Formula, Symmetry, Case, Functional, "Shortest K–Se separation, defect charge +1 [Å]"
orthorhombic Sb2Se3, Pnma, interstitial K, r2SCAN+rVV10, 3.01